- NiPd$_{2}$Sb$_{6}$ in P-31m: r2SCAN meta-GGA 400–700 nm absorption cross section per volume of a sphere in water in the small-particle limit 12 μm²/μm³, 700–1350 nm absorption cross section per volume of a sphere in water in the small-particle limit 3.4 μm²/μm³
- SrAg$_{4}$Sn$_{2}$ in P4$_{2}$/mnm: r2SCAN meta-GGA 400–700 nm absorption cross section per volume of a sphere in water in the small-particle limit 21 μm²/μm³, 700–1350 nm absorption cross section per volume of a sphere in water in the small-particle limit 5.8 μm²/μm³
- Y$_{6}$PN$_{2}$S$_{3}$ in C2/m: r2SCAN meta-GGA 400–700 nm absorption cross section per volume of a sphere in water in the small-particle limit 20 μm²/μm³, 700–1350 nm absorption cross section per volume of a sphere in water in the small-particle limit 18 μm²/μm³
- Y$_{2}$Ir$_{7}$B$_{3}$ in P6/mmm: r2SCAN meta-GGA 400–700 nm absorption cross section per volume of a sphere in water in the small-particle limit 11 μm²/μm³, 700–1350 nm absorption cross section per volume of a sphere in water in the small-particle limit 4.5 μm²/μm³